Calculated properties

LAK predicts that L10 NiPt in P4/mmm (remark: doubtful: it includes the strain energy of another functional's geometry) has a total-energy difference E − E_P2 of -19.09 meV/atom.

LAK gives zinc blende SnGe (remark: doubtful: it includes the strain energy of another functional's geometry) a total-energy difference E − E_P2 of -402.4 meV/atom.